Formula, Case, Theory, Remark, Result
K atom inserted into amorphous InGaZnO4, "q = +1, midgap Fermi level, mean over the most stable site in each supercell", HSE06 on r²SCAN geometries, not checked against measurements; a learned potential made the glass, solution energy (against a free K atom) -3.41 eV
otherwise H-covered Si(110), "reaction SiH4(g) → SiH3* + H* (dissociative adsorption) at two bonded surface atoms (bare Ge and bare Ge), 1.25 nm² cell", transition-state theory on HSE06-D3(BJ)//r²SCAN+rVV10, r2SCAN+rVV10 missed its lab check on barriers, "log10 of the rate constant of crossing the barrier in s⁻¹ (from the adsorbed state, 800 °C) 8.2; log10 of the rate constant of crossing the barrier in s⁻¹ (from the adsorbed state, 1000 °C) 8.8"
"H-transfer step from adsorbed CH3NH to the Cu(111) surface, CH3NH* → CH2NH* + H*", -, r²SCAN+rVV10//rev-vdW-DF2, not checked against measurements, reaction energy (each species adsorbed separately) 0.45 eV
a shorted capacitor of wurtzite Al0.67Sc0.33N (0001) between Zr(0001) electrodes, "8 cation planes thick, ordered alloy with zigzag chains of the rarer cation, hcp Zr strained to fit the film, single domain", TASK on r²SCAN+rVV10 geometries, the same calculation in HSE06 missed its lab check; an interface reacted, electron barrier (interface that the polarization points away from) 0.51 eV; electron barrier (interface that the polarization points toward) 0.52 eV; hole barrier (interface that the polarization points away from) 3.37 eV; hole barrier (interface that the polarization points toward) 3.36 eV